Computed values

formula & system & functional & remark & net s spin on the atom (in its PAW sphere) [electrons] \\
\hline
low-density non-crystalline InGaZnO4 (mass density 5.53 g/cm³) & H atom (neighbours Zn at 1.67 Å (which has 4 O), Zn at 1.72 Å (4 O); nearest O at 2.24 and 2.48 Å) with the most spin in its sphere at interstitial H (charge 0; as H on metal; nearest metals Zn at 1.7 Å, Zn at 1.7 Å, Ga at 3.0 Å, Zn at 3.3 Å and In at 3.4 Å) & LAK on r²SCAN geometries & a learned potential made the glass; the structure isn't a minimum in HSE06; this form is never the stable one in HSE06 & 0.152 \\